Computed values

| Crystal | Case | Functional | Remark | Isotropic ⁶⁹Ga hyperfine interaction A_iso [MHz] | Smallest-magnitude ⁶⁹Ga A-tensor principal value [MHz] | ⁶⁹Ga hyperfine coupling Ayy (intermediate-magnitude principal value) [MHz] | Largest-magnitude ⁶⁹Ga A-tensor principal component [MHz] |
|---|---|---|---|---|---|---|---|
| amorphous mixed oxide of indium, gallium and zinc in the atomic proportions 1:4:1 | Ga atom (neighbours O at 1.82, 1.84, 1.84 and 1.84 Å; nearest metal In at 2.97 Å; 4.52 Å from the defect) at an O vacancy (charge +1; the missing O was bonded to 2 Ga and 1 Zn; nearest metals Ga at 1.7 Å, Zn at 1.7 Å, Ga at 2.9 Å, Ga at 3.1 Å and Ga at 3.3 Å) | LAK on r²SCAN geometries | not checked against measurements; a learned potential made the glass; the isotropic part lacks core polarization; this form is never the stable one in HSE06 | 63.6 | 61.0 | 61.4 | 68.5 |
| gallium zinc oxide (amorphous, 5 Ga per 1 Zn) | Ga atom (neighbours O at 1.85, 1.85, 1.86 and 1.92 Å; nearest metal Ga at 3.00 Å; 2.15 Å from the defect) at an O vacancy with one H 2.3 Å away (charge 0; as H on metal; the missing O was bonded to 3 Ga; the metals nearest to the vacant site are Ga at 1.8 Å, Ga at 2.0 Å, Ga at 2.2 Å, Ga at 3.1 Å and Zn at 3.4 Å) | HSE06 on r²SCAN geometries | not checked against measurements; a learned potential made the glass; this method's Ga and In couplings were 30 to 70% too small in two measured radicals; the isotropic part lacks core polarization; this form is never the stable one in HSE06 | 31.4 | 20.1 | 23.6 | 50.6 |
| amorphous InGaZnO4 of low density (5.53 g/cm³) | Ga atom (neighbours O at 1.83, 1.84 and 1.86 Å; H at 1.66 Å; nearest metal In at 3.02 Å; 1.66 Å from the defect) at an O vacancy holding one H (charge 0; as H on metal; the missing O was bonded to 2 In, 1 Ga and 1 Zn; nearest metals Ga at 1.8 Å, In at 2.0 Å, In at 2.5 Å, Zn at 2.6 Å and In at 3.2 Å) | LAK on r²SCAN geometries | not checked against measurements; a learned potential made the glass; the isotropic part lacks core polarization; this form is never the stable one in HSE06 | 189 | 175 | 176 | 216 |